Calculated properties

Task: estimate the r2SCAN+rVV10 result for the reaction BuSH → SBu* + H* (by S-H scission, opening one of the surface's Si-O bonds; BuSH = butanethiol) on α-cristobalite SiO2(101) with 4.9 Si-H per nm² (1.63 nm² cell) (remark: not checked against measurements).
Answer: final-state energy with products adsorbed, relative to reactants at infinite separation 0.92 eV

Task: estimate the r2SCAN meta-GGA result for wurtzite GaN with 16.7% B on the cation sublattice ((0001) film, -2% biaxial strain, one Ga40B8N48 SQS) (remark: not checked against measurements).
Answer: piezoelectrically stiffened longitudinal sound velocity along the c axis 8.49 km/s